Simulation summary

Compound  Symmetry  Case  Method  Result
CdMg4S3Te2  Imm2  -  optB88-vdW  reciprocal of the direction-averaged inverse hole effective mass 0.610 m₀
SnGeSSe  Pm  -  HLE16  reciprocal of the direction-averaged inverse hole effective mass 0.849 m₀
Al3GaP4S12Se4  P1  (001) in-plane biaxial strain of +1%  PBEsol  reciprocal of the direction-averaged inverse hole effective mass 0.798 m₀; strain energy 0.617 meV/atom; average in-plane stress (tensile positive) 0.483 GPa
C8H8OS2  P-1  +1.5% biaxial strain parallel to (001), zero out-of-plane strain  LDA  reciprocal of the direction-averaged inverse hole effective mass 4.208 m₀